{"compound": "MnFePBr", "space_group": "Pmm2", "system": "sheet, 3 layers", "method": "DFT (LDA)", "electronic density of states near the Fermi level (within about 0.2 eV) [states/eV per atom]": 0.742, "spin polarization around the Fermi energy [%]": 31.91, "max. atomic spin moment ms [μ_B]": 2.611}
{"compound": "NbTaScYO8", "space_group": "P2, no. 3", "method": "DFT-PBEsol", "incompressibility [GPa]": 112}
{"compound": "Mo4W3", "space_group": "C2/m, no. 12", "system": "(110) face, 12.9 Å film", "method": "optB88-vdW", "electronic density of states near the Fermi level (within about 0.2 eV) [states/eV per atom]": 0.740}
{"compound": "ZrHfS2Se2", "space_group": "Cm, no. 8", "method": "DFT (r2SCAN)", "remark": "doubtful: it includes the strain energy of another functional's geometry", "formation enthalpy [eV per atom]": -1.69}
{"compound": "SrS", "system": "slab model of the (001) surface, about 12 Å thick, with Mg for the outermost Sr", "method": "DFT-PBE", "E_vac − E_VBM [eV]": 6.02}
{"compound": "MoWS4", "system": "Se incorporated on the S sublattice (next to 1 Mo and 2 W) in a sheet, 1 in 24", "method": "DFT (r2SCAN)", "remark": "doubtful", "E_vac − E_VBM [eV]": 5.95}
{"compound": "TaLi4KO5", "space_group": "P-1, no. 2", "method": "DFT-PBE", "remark": "doubtful: it includes the strain energy of another functional's geometry", "formation enthalpy [eV per atom]": -2.26}
{"compound": "SnZnO3", "space_group": "C2/m, no. 12", "system": "(100) face, 18.9 Å film", "method": "DFT-PBE", "E_vac − E_VBM [eV]": 6.09}
{"compound": "bct C", "space_group": "I4/mmm, no. 139", "system": "(101) face, 4.3 Å film, hydrogen-capped", "method": "DFT (LDA)", "nucleus-to-nucleus film thickness excluding hydrogen atoms [angstrom]": 2.890, "d_min (non-H atoms only) [angstrom]": 1.496}
{"compound": "WMoO6", "space_group": "Pmn21", "system": "sheet, 3 layers", "method": "rVV10", "cleavage energy [J m⁻²]": 0.45}
{"compound": "ZnPS3", "space_group": "C2/m", "method": "HSE06@PBE", "computed minimum direct energy gap [eV]": 3.515}
{"compound": "Ga2NAs", "space_group": "Pmn21, no. 31", "method": "DFT (r2SCAN)", "volume [Å³/atom]": 16.3}
{"compound": "Ti3WCN", "space_group": "Imm2", "method": "DFT (r2SCAN)", "electronic density of states near the Fermi level (within about 0.4 eV) [states/eV per atom]": 0.458}
{"compound": "ZnNiLa", "space_group": "P31m, no. 157", "system": "Fe incorporated on the Ni sublattice (6-fold site), 1 in 9", "method": "PET-OMat-S (machine-learned potential)", "substitutional energy [eV]": 1.26}
{"compound": "WMoN2", "space_group": "P63/mmc", "method": "DFT (LDA)", "volume [Å³/atom]": 9.7}
{"compound": "LiF", "space_group": "I4/mmm, no. 139", "system": "Zn incorporated on the Li sublattice, under +0.5% of biaxial strain in the (001) plane, 1 in 16", "measured": "undoped LiF (NaCl structure, Fm-3m): band gap = 13.6 eV", "method": "HSE06@PBE", "computed largest gap near EF [eV]": 6.557, "computed occupied-unoccupied gap [eV]": 1.201, "net μ_spin per cell [μ_B]": 1, "max. atomic spin moment ms [μ_B]": 0.408}
{"compound": "GaIn2P2As", "space_group": "P3m1, no. 156", "method": "HSE03", "computed minimum direct energy gap [eV]": 0.630}
{"compound": "SnZrS4", "space_group": "P2/m, no. 10", "system": "2D slab, 1 layer", "method": "PBE+D3(BJ)", "remark": "doubtful: the gap is so narrow that the bands may be inverted", "hole effective mass (harmonic mean over directions) [mₑ]": 0.333}
{"compound": "cubic perovskite MgRbF3", "system": "Sr incorporated on the Rb sublattice, 12.5% Sr", "method": "PW91", "computed largest gap near EF [eV]": 7.030, "computed occupied-unoccupied gap [eV]": 0.000}
{"compound": "Bi5SbSe4Te5", "space_group": "P3m1, no. 156", "method": "MACE-MPA-0+D3(BJ) (machine-learned potential)", "G_Hill [GPa]": 17.02, "modulus of elasticity (Hill average) [GPa]": 44.25, "elastic stiffness constant C11 [GPa]": 68.94, "elastic stiffness constant C12 [GPa]": 25.07, "elastic stiffness constant C13 [GPa]": 27.03, "elastic stiffness constant C33 [GPa]": 43.60}
{"compound": "CuNiFeCr", "space_group": "P4mm, no. 99", "system": "(110) face, 6.9 Å film", "method": "DFT-PBEsol", "mean nearest-neighbour distance [angstrom]": 2.371, "height difference between the highest and lowest nuclei in the film [angstrom]": 5.217, "minimum distance between any two atoms [angstrom]": 2.243}
{"compound": "CuZr2Se4", "space_group": "I41/amd, no. 141", "system": "neutral Zr vacancy, 28-atom cell, from the pure elements", "method": "DFT-PBEsol", "ΔEf [eV]": 3.62}
{"compound": "Al4Li5", "space_group": "P-3m1, no. 164", "method": "SevenNet-0 (machine-learned potential)", "elastic stiffness constant C44 [GPa]": 14.41}
{"compound": "In2SeS", "space_group": "Pmn21, no. 31", "method": "DFT-PBE", "lowest optical phonon frequency at Γ (imaginary shown as negative) [cm⁻¹]": 36.19}